First-principles data

Compound  Case  Method  Remark  Result
the gas-phase reaction AlH2F → AlH + HF  -  PBE0-D3(BJ)  -  imaginary frequency of the transition state (magnitude) 1275 cm⁻¹; Al–H distance in the transition state, breaking bond 1.733 Å; Al–F distance in the transition state, breaking bond 1.928 Å; d(F–H) at the transition state for the incipient bond 1.186 Å
tris(N,N'-diisopropylformamidinato)indium adsorbed on α-cristobalite SiO2(101) with 4.9 single silanols per nm²  adsorbed as the whole molecule, 0.61 per square nanometre  rev-vdW-DF2//r²SCAN+rVV10  the same calculation in r2SCAN+rVV10 missed its lab check  Ead (negative values indicate attraction to the surface) -0.93 eV
otherwise H-saturated Si(001)(2×1) containing SB steps without rebonding  reaction SiH3CH3(g) → SiH3* + CH3* (dissociative adsorption) at two neighbouring atoms of a step's edge (bare Si and bare Si), periodic surface cell, 4.73 nm²  rev-vdW-DF2//r²SCAN+rVV10  not checked against measurements  reaction energy from separated reactants to product -2.25 eV
bixbyite In₂O₃  Cu replacing In (CuIn), charge 0, spin 1, on the In site with 6 O at a mean 2.18 Å, about S6 symmetry, nucleus: Cu with 6 O at 2.05 to 2.06 Å, part of the defect and with the most spin  DD-PBE0 on HSE06 geometries  -  spin density integrated over the atom's Voronoi cell 1.019 electrons
beta-Si₃N₄  P replacing Si (PSi), μ_tot(q = +1) = 0 μB, μ_tot(q = 0) = 1 μB  HSE06  one charge is never the lowest (negative U); such barriers missed their lab check, and real ones can be far lower  Eb,p (classical, CC diagram, q = 0 before capture) 1.09 eV
InGaZnO₄ (amorphous, low density, 4.75 g/cm³)  O atom (bonded to 2 In and 1 Ga; 2.63 Å from the defect) at an O vacancy (charge +2; the missing O was bonded to 2 In and 1 Ga; nearest metals Ga at 1.7 Å, In at 2.5 Å, In at 2.7 Å, Zn at 3.1 Å and In at 3.4 Å)  r²SCAN  such values missed their lab check; a learned potential made the glass  ¹⁷O QCC (C_Q) 5.26 MHz; electric field gradient asymmetry parameter 0.34
pair of neutral Sc and Te atoms in vacuum  head-on approach along the lowest potential curve found, at the stated c.m. energy  scalar-relativistic MP2  not checked against measurements  internuclear separation at closest approach for E = 1000 eV 0.609 Å; internuclear separation at closest approach for E = 3000 eV 0.4202 Å
interstitial H in amorphous In-Ga-Zn-O with an In:Ga:Zn atomic ratio of 2:1:3  EF at CBM, ½H₂ as reference state, 162-atom structure no. 7  HISS  a learned potential made the glass; the activation energy is too high, to judge by measurements; the highest saddle's energy is only estimated  formation plus migration energy for long-range diffusion, from the lowest-energy site, charge state +1 0.55 eV
monoclinic ZrO₂(-111), hydroxylated (4.5 bridging OH per nm²)  reaction Mo(PhEt)2 → Mo(PhEt)* + PhEt (Mo(PhEt)2 = bis(ethylbenzene)molybdenum), surface cell area 1.33 nm², p = 10 Pa  transition-state theory on rev-vdW-DF2//r²SCAN+rVV10  this method missed its lab check on sticking probabilities; a higher saddle may lie on the way; a lower path may exist; an upper limit  activation energy for reaction out of the adsorbed state from the Arrhenius equation at 250 °C 1.82 eV; log k (base 10, k in s⁻¹) for the surface reaction from the adsorbed state at 250 °C -3.9; lg of the reactive collision probability at the surface at 250 °C -14.8
an N dangling bond (backed by two Si and one Ga) near the interface of Si3N4 on the polar faces of Al0.25Ga0.75N  1.1 Å into the amorphous Si3N4 from interface 1, the metal face, (0001), of Al0.25Ga0.75N against Si3N4  TASK  one site in one model; shallow levels aren't counted  preferred charge state in the p-type limit (Fermi level at the Al₀.₂₅Ga₀.₇₅N VBM) 1 e; favored charge state under n-type-limit conditions, EF = EC of Al₀.₂₅Ga₀.₇₅N -1 e
amorphous In-Ga-Zn-O (In:Ga:Zn = 4:2:3)  O atom (bonded to 2 In and 2 Ga at 1.85 to 2.29 Å), defect-free, melt-quenched sample 4  r²SCAN  such values missed their lab check; a learned potential made the glass  ¹⁷O QCC (C_Q) 2.94 MHz; electric field gradient asymmetry parameter 0.54
clean RuAl(110) slab  Cl atom (bonded to Hf, and to Ru of the surface; one of 4 alike) of intact adsorbed HfCl4, areal coverage of 1.00 per square nanometer  r²SCAN ΔSCF on r²SCAN+rVV10 geometries  not checked against measurements; at best metastable, as a reacted form is lower  ΔEB(Cl 2p3/2) relative to Hf-bonded Cl in HfCl₄ gas with the surface's pre-adsorption work function added -2.68 eV; initial-state part of BE(Cl 2p3/2) + Φ(adsorbate-free surface) − BE(2p3/2 of Hf-bonded Cl in HfCl₄ gas) -0.15 eV; final-state component ΔE_final of the Cl 2p3/2 shift from Cl bonded to Hf in HfCl₄ gas, after addition of the work function of the surface without adsorbate -2.53 eV
HCN on the Si-terminated (111) surface of C54-phase TiSi₂  -  r²SCAN+rVV10//rev-vdW-DF2  the same calculation in rev-vdW-DF2 missed its lab check on binding energies  free energy of adsorption with harmonic vibrational contributions at 200 °C and 10 Pa -0.39 eV; free energy of adsorption with harmonic vibrational contributions at 300 °C and 10 Pa -0.12 eV; free energy of adsorption with harmonic vibrational contributions at 400 °C and 10 Pa 0.14 eV
polar orthorhombic (Pca21) Hf0.5Zr0.5O2 with Si on 6.25% of the cation sites  stress-free, one quasi-random Hf15Zr15Si2O64 cell  LDA  -  mean static k value at fixed strain 25.1; static dielectric constant for E ∥ a (long axis), clamped cell 19.1; clamped static relative permittivity along b 27.6; static dielectric constant parallel to the polarization axis c at constant strain 28.5
the reaction AlHF* → AlH* + F* on Mo(110)  -  RPBE//rev-vdW-DF2  -  reaction barrier measured from the adsorbed reactant 1.25 eV
electron-attachment-induced cleavage of vapor-phase ZnFBr into neutral ZnBr and the atomic fluorine anion  -  ωB97M-V//ωB97X-D3(BJ)  not checked against measurements  minimum energy thermochemically required for the reaction at 0 K 1.79 eV